Calculated properties

amorphous SiO2 with 4.1 OH/nm², reaction [C2H2N3]* + Ru(tmm)(CO)3 → [C2H2N3]Ru(tmm)(CO)2* + CO (Ru(tmm)(CO)3 = tricarbonyl(trimethylenemethane)ruthenium) at a full inhibitor layer of 1,2,4-triazole (bound by triazole + OH* → C2H2N3* + H2O; 3.4 per nm²), 1.45 nm² supercell, gas pressure 10 Pa by transition-state theory on r²SCAN+rVV10 (remark: not checked against measurements; an unconfirmed saddle; one patch of a glass that a learned potential made; the slab has a lower form; with estimated vibrations) -> log10 of the net turnover frequency in s⁻¹ at 150 °C, neglecting competing reactions -17.0, log10 of the net turnover frequency in s⁻¹ at 250 °C, neglecting competing reactions -14.1, log10 of the net turnover frequency in s⁻¹ at 350 °C, neglecting competing reactions -12.1